compound  space group  case  functional  remark  result
aqueous-phase hydrolysis of the In-N linkage by H3O⁺ in the In(OH)2(H2O)-NH2 cluster representing InN  -  3 further explicit waters, etchant at 1 mol/L, hydrolysis  ωB97M-V/SMD//B3LYP-D4  this method missed its lab check; the metal has fewer neighbors than in many solids, so may react far more easily than its film; the metal may hold too few waters; ωB97M-V's barriers on metals are below measured ones  contribution of the gas-phase electronic energy to Δ‡G at T = 25 °C 31.3 kJ mol⁻¹; continuum solvation term of the activation Gibbs energy ΔG‡ at 25 °C 17.9 kJ mol⁻¹; ZPE contribution to ΔG‡ at 25 °C -2.5 kJ mol⁻¹; thermal enthalpy correction to ΔG‡ (excluding ZPE) at 25 °C -0.1 kJ mol⁻¹; entropy correction (-TΔS) to the Gibbs activation energy at 25 °C 0.8 kJ mol⁻¹
amorphous InGaZnO4 (cooled at 270 K/ps)  -  Zn atom (neighbours O at 1.87, 2.10, 2.21 and 2.30 Å; H at 1.67 Å; nearest metal Zn at 2.62 Å; 1.67 Å from the defect) at interstitial H (charge -1; as H on metal; nearest metals Zn at 1.7 Å, Zn at 1.7 Å, Zn at 2.4 Å, Zn at 2.5 Å and Zn at 3.0 Å)  HSE06 ΔSCF on r2SCAN geometries  not checked against measurements; a learned potential made the glass; usually not the lowest form at this charge; without the cell's charged background, about 0.2 eV higher per unit of positive charge  ΔBE(Zn 2p) relative to the Zn mean in the defect-free film -0.22 eV
orthorhombic Lu2Ni3Si5  Ibam, orthorhombic  r2SCAN structure, axes c < a < b  LAK + Boltzmann transport with a constant mean free path  the same calculation in r2SCAN missed its lab check  ordinary Hall effect (OHE) coefficient in a weak a-axis magnetic field at 295 K (negative for electrons) 7.34 ×10⁻¹⁰ m³/C; low-field Hall coefficient R0 for H ∥ b at T = 295 K 7.99 ×10⁻¹⁰ m³/C; RH (ordinary, B → 0, B ∥ c, T = 295 K, negative if electron-like) 10.3 ×10⁻¹⁰ m³/C; ordinary RH at 295 K (low-field limit, directional average, negative if electron-like) 8.53 ×10⁻¹⁰ m³/C
β-Si3N4  -  O_i, net spin 1 μB at charge +1 and 0 μB at charge 0, in a metastable form at charge 0  HISS  such values missed their lab check  emission FWHM at 0 K for electron capture in charge state +1 0.74 eV
C adatom on Al/Co-terminated CoAl(110)  -  -  optB88-vdW//rev-vdW-DF2  the same calculation in rev-vdW-DF2 missed its lab check  formation energy referenced to gas-phase CH4 and H2 1.69 eV
CFO/Ir(111)  -  -  rev-vdW-DF2  -  closest O(ads)–Ir(surf) contact 2.18 Å; closest C(ads)–Ir(surf) contact 1.97 Å; O-C bond length of the adsorbed species 1.25 Å; C-F bond length of the adsorbed species 1.34 Å
the first intermediate in the aqueous cleavage of the Si-As bond of SiH2(OH)-AsH2 (a cluster model of arsenic-doped silicon) by F⁻  -  3 further explicit waters, etchant at 1 mol/L, associative path; at this point: adduct  ωB97M-V/SMD//B3LYP-D4  -  Si-As Wiberg bond order (bond to the leaving group) 0.70; partial charge on the central Si from IAO population analysis 1.16 e; partial charge on the leaving arsenic from intrinsic atomic orbital analysis -0.35 e; Wiberg bond index (WBI) for the new Si-F bond 0.41
non-crystalline Al2O3 with 7.2 surface OH groups per square nanometer  -  reaction O-[C6H15Si]* + MoCl5 → O-MoCl4* + [C6H15Si]Cl at a full inhibitor layer of butyl(dimethylamino)dimethylsilane (bound by SiMe2(nBu)(NMe2) + H* → SiC6H15* + C2H7N; 2.7 per nm²), less one molecule per cell,, 1.11 nm² cell, gas at 10 Pa  transition-state theory on r2SCAN+rVV10  not checked against measurements; from a constrained structure, not a true saddle; one patch of a glass that a learned potential made; the reference layer relaxed to a lower form; the slab has a lower form; the true top may be higher; with estimated vibrations  base-10 logarithm of the per-site net rate in s⁻¹ at 250 °C, assuming no competing reactions -6.1; base-10 logarithm of the per-site net rate in s⁻¹ at 400 °C, assuming no competing reactions -5.1; base-10 logarithm of the per-site net rate in s⁻¹ at 550 °C, assuming no competing reactions -4.4
W(110), with half a layer of O in threefold hollows (2×1)  -  band of the symmetric W-O stretch of O bonded to three W (8 modes per cell), 1.1 nm² cell  rev-vdW-DF2  such values missed their lab check in r2SCAN+rVV10  intensity-weighted band centre (harmonic) 582 cm⁻¹
otherwise H-passivated Si(110) surface  -  reaction SiH3Cl(g) → SiH2Cl* + H* (dissociative adsorption) at two bonded surface atoms (bare Si and bare Si), 1.25 nm² cell  transition-state theory on HSE06-D3(BJ)//r2SCAN+rVV10 with a ωB97M-V cluster correction  r2SCAN+rVV10 missed its lab check on barriers  log10 of the surface reaction rate constant in s⁻¹, starting from the adsorbed state, at 800 °C 10.7; log10 of the surface reaction rate constant in s⁻¹, starting from the adsorbed state, at 1000 °C 10.9
h-BN-like Al0.67Sc0.33N with 12.5% Y substitution on the cation sublattice, layers constrained to be planar  -  stress-free, one quasi-random Al26Sc16Y6N48 cell  r2SCAN+rVV10  -  V/N_cation 23.63 Å^3; c/a axial ratio 1.260
tetragonal P42/nmc phase of ZrO2 with Al on 6.25% of the cation sublattice, 1.56% of O sites vacant for charge compensation and a further 3.12% vacant without compensation  -  stress-free, one quasi-random Zr30Al2O61 cell  r2SCAN+rVV10  -  mean Born effective charge on Al atoms 3.28 e; mean Born effective charge on Zr atoms 5.27 e; mean Born effective charge on O atoms -2.70 e
gaseous W((CH3)3CN)2(N(CH3)2)2  -  -  PBE0-D3(BJ)  -  minimum W–N distance between the central atom and the ligands 1.756 Å; longest center-to-ligand W-N distance 1.961 Å; IAO atomic charge at the W centre 1.49 e; Bader charge on the central W 2.55 e
low-cristobalite SiO2(101) with 4.9 single silanol groups per square nanometre  -  reaction O-Hf(C5H5)(NMe2)2* + H2O + H2O → O-Hf(C5H5)(NMe2)(OH)* + HNMe2 + H2O (co-reactant's ligand exchange; following O-H* + HfCp(NMe2)3 → O-Hf(C5H5)(NMe2)2* + HNMe2; the grafted Hf is bonded to one O of the surface), 1.63 nm² cell  RPBE//r2SCAN+rVV10  not checked against measurements  coadsorption energy of the two molecules prior to reaction (negative when bound) 0.58 eV; overall reaction energy, from separated reactants to separated products -0.98 eV; best-site reaction energy including product desorption, from separated reactants to separated products (best of the sites found) -0.98 eV; E_rxn with the gaseous product still adsorbed, relative to the separated reactants -0.28 eV; desorption energy E_des of both volatile products -0.70 eV
N-doped diamond (Fd-3m) with [N] = 1.4×10²¹ cm⁻³ (0.781 at.% on C sites)  -  periodic array of neutral dopants, at the undoped r2SCAN lattice, site symmetry 3m, no spin-orbit coupling  TASK on r2SCAN geometries  not checked against measurements  spin magnetic moment per dopant atom 1 μB; magnetic moment of the nitrogen atom 0.18 μB; magnetic moment on the nearest neighbors of N 0.43 μB
gas-phase ligand exchange MoO2(acac)2 + Si2H6 → MoH(O)2(acac) + CH3C(O)CHC(CH3)OSiH2SiH3  -  acac: acetylacetonate  ωB97M-V//ωB97X-D3(BJ)  not checked against measurements; part of the path wasn't followed, so the barrier may be higher  enthalpic barrier at 298 K from infinitely separated reactants along the singlet reaction path 128.8 kJ mol⁻¹
TiO2 with a rutile-type crystal structure  -  (001) film at +3% biaxial strain, space group I-4, the ideal rutile cell's axes a ≤ b  r2SCAN+rVV10  not checked against measurements  unit-cell dimension a 4.721 Å; lattice parameter b 4.721 Å; lattice constant c 2.909 Å; volume per f.u. 32.42 Å^3
twin boundary on (21-32) in WC-type TaN  -  -  DFT (r2SCAN)  not checked against measurements; the cut leaves faces that lie above the crystal's plain ones  W_sep 3.92 J/m2
the aqueous cleavage of the Si-H bond of Si(GeH3)(SiH3)2-H (a cluster model of SiGe) by HF  -  3 further explicit waters, etchant at 1 mol/L, associative path  ωB97M-V/C-PCM//B3LYP-D4  this method missed its lab check; the change with temperature is unreliable  log10 of the reaction rate per bond in 1/s from the Eyring equation at 80 °C with 1 M etchant -3.7
an extra Mo atom in hydrogenated amorphous silicon carbide (SiC:H) with 42% H  -  charge 0, mean over cells  DFT (r2SCAN)  not checked against measurements; the glass is a bond-switching model; a saddle is unconfirmed; a lower path may be missing  migration barrier over 10 Å from the lowest-energy site 3.86 eV
Rh  Fm-3m  free-standing 1.1 nm thick (111) film, 5 atomic layers, with 8 Cl atoms/nm² adsorbed in an ordered layer on the top face, 300 K, current along [10-1]  RPBE on rescaled r2SCAN geometries  not checked against measurements; the adsorbed atoms are so close that they probably repel and overlap; for the clean film: functionals differ widely on its moments  ballistic conductance normalized to the clean-film value in the same crystallographic direction 0.820
Si (Fd-3m) with Al on 0.781% of the Si sites (3.9×10²⁰ cm⁻³)  -  periodic array of neutral dopants, at the undoped r2SCAN lattice, site symmetry -43m  DFT (r2SCAN)  not checked against measurements  average bond length around Al 2.415 Å; displacement of the Al atom from its ideal lattice site 0.00 Å; average distance from the original host atom to its nearest neighbors before substitution 2.357 Å
wurtzite GaN  -  P_N-H_i complex, in its lowest form at each charge  hybrid DFT (HSE06)  not checked against measurements  shift of the defect formation energy on -1.5% hydrostatic volume change, q = -1, Fermi level pinned at the valence band maximum 348 meV; shift of the defect formation energy on +1.5% hydrostatic volume change, q = -1, Fermi level pinned at the valence band maximum -339 meV; strain-induced shift in formation energy under -2% in-plane biaxial strain on (001), q = -1, EF = E_VBM 565 meV; strain-induced shift in formation energy under +2% in-plane biaxial strain on (001), q = -1, EF = E_VBM -692 meV; strain-induced shift in formation energy for the lowest-energy defect orientation, uniaxial stress along [100], -1% strain, q = -1, EF = E_VBM 57 meV; strain-induced shift in formation energy for the lowest-energy defect orientation, uniaxial stress along [100], +1% strain, q = -1, EF = E_VBM -134 meV
gaseous YMe  -  name: methylyttrium  ωB97M-V//ωB97X-D3(BJ)  not checked against measurements  ionisation energy (vertical) 6.18 eV; adiabatic ionization potential 6.17 eV